Computed values

Calculations on the gas-phase dissociation SiF3(OMe)⁻ → SiF2(OMe) + F⁻ with ωB97M-V//ωB97X-D3(BJ) (remark: not checked against measurements; the ion is at best metastable) yield a dissociation energy D_0 of 2.95 eV.
Calculations on wurtzite-type AlN with magnesium substituted on 16.7% and germanium on 16.7% of the cation sites (stress-free, one quasi-random Al32Mg8Ge8N48 cell, single domain) with r2SCAN+rVV10 (remark: this method missed its lab check) yield a piezoelectric coefficient d33 of 5.2 pm/V, a piezoelectric coefficient d31 of -2.2 pm/V, a piezoelectric coefficient d15 of -3.1 pm/V and an effective piezoelectric coefficient d33,f of a clamped film along c of 3.89 pm/V.
Calculations on an isolated pair of neutral Ga and Ru atoms (lowest electronic state found, relative to the separate atoms) with scalar-relativistic LDA (remark: not checked against measurements) yield an interatomic potential energy U(r) at r = 0.3 Å of 8574.3 eV, an interatomic potential energy U(r) at r = 0.35 Å of 5750.4 eV, an interatomic potential energy U(r) at r = 0.4 Å of 3979.9 eV, an interatomic potential energy U(r) at r = 0.45 Å of 2863.0 eV, an interatomic potential energy U(r) at r = 0.5 Å of 2088.2 eV and an interatomic potential energy U(r) at r = 0.6 Å of 1088.4 eV.
Calculations on a Ga atom (bonded to 4 O; 3.12 Å from the defect) at interstitial H (charge +1; as a hydroxyl; nearest metals Ga at 2.4 Å, In at 2.7 Å, In at 2.8 Å, Ga at 3.1 Å and Ga at 3.3 Å) in amorphous In-Ga-O with In:Ga = 1:1 with DFT-r2SCAN (remark: such values missed their lab check; a learned potential made the glass) yield a ⁷¹Ga QCC (C_Q) of 7.4 MHz and an EFG tensor asymmetry of 0.61.
With HSE06 on r2SCAN geometries, we obtain for the extrinsic SF on (0001) in InP [P63mc, #186] a −eΔφ across the fault, going toward the cation face (φ = electrostatic potential) of -0.052 eV.
With LAK on r2SCAN geometries, we obtain for a Zn atom (bonded to 5 O; 3.88 Å from the defect) at an O vacancy holding one H (charge -1; as H on metal; the missing O was bonded to 1 In, 1 Ga and 2 Zn; nearest metals Ga at 1.7 Å, Zn at 2.0 Å, Zn at 2.4 Å, In at 3.1 Å and Ga at 3.2 Å) in amorphous InGaZnO4 (remark: such values missed their lab check; a learned potential made the glass; it may ionize in a larger cell; metals trap two of the electrons, and in HSE06 such forms are almost never as stable as charge +1) a ⁶⁷Zn quadrupole coupling constant (C_Q) of 8.5 MHz.
Calculations on the reaction CHC* → C2* + H* on Ru(0001) precovered with 3.9 O per nm² (1.02 nm² cell) with r2SCAN+rVV10//rev-vdW-DF2 (remark: not checked against measurements) yield a ΔrE for separately adsorbed species of 0.71 eV.
Calculations on splitting of chemisorbed SiBr3 into adsorbed SiBr2 and a bromine adatom on Si-terminated NbSi2(10-12) with rev-vdW-DF2 (remark: this method missed its lab check; no saddle was found on the path) yield a proposed-path barrier height above the adsorbed initial state of 0.09 eV.
Calculations on Ti diffusion by exchange with a vacancy in Mo2N [I41/amd, #141] (on Mo's site, paired with a vacancy of Mo) with DFT-r2SCAN (remark: not checked against measurements; the host's order may not be its lowest; the perfect host can distort, which makes this less sure; may not be converged with the cell's size) yield an impurity–vacancy binding energy (positive if attractive) of -0.32 eV.
With r2SCAN on HSE06 geometries, we obtain for a defect pair of a missing Hf atom and a missing O atom in HfZrO4 [Pc, #7] (polar orthorhombic phase, Hf and Zr in alternate (001) planes, charge -1, spin 1/2, on the O site with 2 Hf and 1 Zr at a mean 2.11 Å, about C1 symmetry, nucleus: O with 2 Hf at 2.06 to 2.13 Å, 1 O at 2.22 Å and 1 Zr at 2.23 Å, 2.22 Å from the atom with the most spin) (remark: this charge is never the stable one; in a test radical the isotropic part was over 25% off the all-electron value) a ¹⁷O A_iso of -68.1 MHz and an anisotropic ¹⁷O hyperfine coupling constant b (A∥ = a + 2b) of -49.9 MHz.
Calculations on the mean line of the regular N atoms inside the electrode in a stack of O-enriched TiN(001)/monoclinic HfO2(010)/TiN(001) heterostructure (O excess of 3.7 nm⁻²) with PBEsol on r2SCAN geometries (remark: one small model of the interface) yield a site-to-site standard deviation of the initial-state N 1s binding energy shift of 0.01 eV.
With LAK on r2SCAN geometries, we obtain for a Ga atom (bonded to 5 O; 3.86 Å from the defect) at an O vacancy holding one H (charge -1; as H on metal; the missing O was bonded to 4 Ga; nearest metals Ga at 1.2 Å, Ga at 1.5 Å, Ga at 3.2 Å, Ga at 3.4 Å and Ga at 3.4 Å) in amorphous Ga2O3 (remark: such values missed their lab check; a learned potential made the glass; metals trap two of the electrons, and in HSE06 such forms are almost never as stable as charge +1) a ⁷¹Ga QCC (C_Q) of 14.5 MHz.
With r2SCAN on r2SCAN+rVV10 geometries, we obtain for a (210)-cut slab of B1-MgO (Fm-3m) with 19 cationic layers and vacuum on both sides (bare) (remark: not checked against measurements) a surface energy (mean of both faces) of 1.87 J/m^2, an energy relative to the bulk rock salt (Fm-3m) phase of 240.2 meV per cation and a size of the vacuum-level shift from one face to the other of 0.00 eV.
Calculations on a defect pair of a F-for-O substitution and a Mg-for-Ti substitution in anatase (TiO2) (charge -1, atom: Mg with 5 O at 1.99 to 2.10 Å and 1 F at 2.09 Å, part of the defect) with HSE06 ΔSCF on r2SCAN geometries (remark: such values missed their lab check, which had only other elements; the frozen core may make Mg's shifts 10 to 20% too large) yield a Mg 2p binding energy minus that of magnesium substituting for titanium in charge state -2 of 0.41 eV.
With RPBE, we obtain for interstitial oxygen impurity at the Σ17 asymmetric grain boundary (1 -5 5)/(-7 -1 1) in body-centred cubic molybdenum, misorientation angle 61.9° (site ranked 26 of 60 from the most stable by a learned potential, 0.71 solute atoms per nm²) (remark: not checked against measurements) a binding energy relative to the solute's most stable bulk Mo site, negative when bound of -1.68 eV.
With r2SCAN + a Boltzmann size-effect model, we obtain for AuCu3-type ScGa3 ((110) top surface, current along [001], single crystal with fully diffuse surfaces) (remark: not checked against measurements; its bulk resistivity comes from a calculation that missed its lab check) an electrical resistivity as a 5 nm thin film at 295 K of 23.1 μΩ·cm, an electrical resistivity as a 10 nm thin film at 295 K of 17.8 μΩ·cm and an electrical resistivity as a 20 nm thin film at 295 K of 15.0 μΩ·cm.
Calculations on the third intermediate in the aqueous cleavage of the Si-Si bond of SiH2(SiH3)-SiH3 (a cluster model of silicon) by F⁻ (1 further explicit water, etchant at 1 mol/L, associative path; at this point: with the bond broken and a new group on the center) with B3LYP-D4/C-PCM yield a Si–Si distance to the leaving group of 4.651 Å.
Calculations on an In atom (bonded to 6 O at 2.06 to 2.29 Å) in non-crystalline In–Ga–Zn oxide with [In]:[Ga]:[Zn] = 1:1:2 (defect-free, quenched sample 4) with LAK on r2SCAN geometries (remark: such values missed their lab check, which had only other elements; a learned potential made the glass) yield a ¹¹⁵In nuclear quadrupole coupling constant (C_Q) of 164 MHz.
Calculations on gaseous AlH(OSiMe3)⁻ (anion of: hydrido(trimethylsiloxo)aluminium) with ωB97M-V//ωB97X-D3(BJ) yield a multiplicity of the electronic ground state of 1.
With PBEsol on r2SCAN geometries, we obtain for substitutional Si on the Ta site in amorphous Ta2N (mean over sites) (remark: not checked against measurements; a learned potential made the glass; some hops don't start from their lowest state; only 2 sites gave a value; sites were chosen for an easy hop of the host's atom) an E_bind to an adjacent Ta vacancy (> 0 for attraction) of 0.22 eV and an activation energy offset from tantalum self-diffusion by vacancy hopping (migration energy difference minus vacancy binding energy) of -0.92 eV.
Calculations on the reaction Ti(N(CH3)2)* → Ti(CH3NCH2)* + H* on Al-terminated γ-TiAl(110) with rev-vdW-DF2 (remark: this method puts whole depositions too far uphill) yield a ΔrE for separately adsorbed species of -0.36 eV.
Calculations on Si substituting for Ni at the coincidence interface of Si-terminated NiSi2(111) with Si-terminated 3C-SiC(111) (substituting on the most open Ni site, one antisite atom per 1.13 nm², matched at 9:13 surface cells, rotated by 13.9°, SiC strained by 2.9% and 2.9%) with DFT-r2SCAN (remark: not checked against measurements; an idealized interface, with no sites tried inside the SiC) yield a ΔE_seg from a substitutional site in bulk NiSi2 (negative = attractive) of -0.14 eV.
With r2SCAN+rVV10, we obtain for polar o-Hf0.5Zr0.5O2 with 6.25% of the cations replaced by Sc and 1.56% of the O sites left vacant as compensation (stress-free, one quasi-random Hf15Zr15Sc2O63 cell) (remark: not checked against measurements) a direction-averaged optical permittivity of 4.85.
Calculations on the reaction Ru(CO)2(N2)(g) + e⁻ → Ru(CO)(N2)⁻(g) + CO(g) with CCSD(T)//ωB97X-D3(BJ) (remark: not checked against measurements) yield a reaction threshold energy from thermochemistry at 0 K of 0.41 eV.